Crystal; Case; Theory; Remark; ¹⁷O C_Q [MHz]
amorphous InGaZnO4 of low density (5.24 g/cm³); "O atom (bonded to 2 In and 1 Zn; 3.10 Å from the defect) at interstitial H (charge +1; as a hydroxyl; nearest metals Zn at 2.6 Å, Zn at 2.6 Å, In at 2.8 Å, In at 2.9 Å and Ga at 3.2 Å)"; HSE06 on r2SCAN geometries; "such values missed their lab check; a learned potential made the glass"; 5.79